Simulation summary

formula & system & method & remark & formation energy, ΔE_form, using solid Ru, H2O gas and H2 gas as references [eV] & shift in adsorption energy vs. the clean surface (positive if weaker) [eV] \\
\hline
B-precovered Ru(0001) (23.6 B per nm²) with adsorbed RuO & periodic surface cell of 1.02 square nanometres & RPBE//rev-vdW-DF2 & the same calculation in rev-vdW-DF2 missed its lab check on clean surfaces; the surface itself rearranges; the layer has a lower arrangement that the search missed; the search may have missed a lower arrangement of the layer & -0.71 & -1.91 \\